{"formula": "molecular N2 trapped interstitially in an amorphous In/Ga/Zn oxide, In:Ga:Zn = 2:1:2", "case": "Q = 0, molecular N2 configuration, N–metal coordination number 0 for both atoms", "xc": "r2SCAN", "remark": "a learned potential made the glass", "interatomic distance in the N–N bond [Å]": 1.095, "ω_max of the defect (harmonic, host fixed) [cm⁻¹]": 2380, "average net Bader charge on that N [e]": -0.05}